DFT results

## InGaZnO4 (amorphous, low density, 5.53 g/cm³), In atom (bonded to 6 O at 2.10 to 2.30 Å), quenched structure 4, no defects
r2SCAN results
remark: such values missed their lab check, which had only other elements; a learned potential made the glass
indium-115 quadrupolar coupling C_Q: 204 MHz
η (EFG): 0.40

## In2O3 (amorphous), In atom (bonded to 6 O; 3.64 Å from the defect) at interstitial H (charge -1; as H on metal; nearest metals In at 1.9 Å, In at 2.0 Å, In at 2.9 Å, In at 3.0 Å and In at 3.2 Å)
HSE06 on r2SCAN geometries results
remark: such values missed their lab check, which had only other elements; a learned potential made the glass; usually not the lowest form at this charge; the sign means little, as η is near 1
indium-115 quadrupolar coupling C_Q: 208 MHz

## a-InGaZnO (In:Ga:Zn = 2:1:1), In atom (bonded to 4 O; to 5 O without the defect; 2.63 Å from the defect) at an O vacancy (charge 0; the missing O was bonded to 3 In and 1 Ga; nearest metals In at 1.8 Å, Ga at 1.9 Å, In at 2.6 Å, In at 3.4 Å and In at 3.6 Å)
LAK on r2SCAN geometries results
remark: such values missed their lab check, which had only other elements; a learned potential made the glass
indium-115 quadrupolar coupling C_Q: 334 MHz

## a-InGaZnO (In:Ga:Zn = 4:1:1), In atom (with a share of the trapped electrons; neighbours O at 2.09, 2.09 and 2.11 Å; nearest metal Ga at 2.61 Å; 2.21 Å from the defect) at an O vacancy holding one H (charge -1; as H on metal; the missing O was bonded to 3 In and 1 Ga; nearest metals In at 2.2 Å, In at 2.2 Å, Ga at 2.6 Å, In at 2.9 Å and In at 3.0 Å)
r2SCAN results
remark: such values missed their lab check, which had only other elements; a learned potential made the glass; metals trap two of the electrons, and in HSE06 such forms are almost never as stable as charge +1; includes a lasting rearrangement of the glass
indium-115 quadrupolar coupling C_Q: 171 MHz
η (EFG): 0.59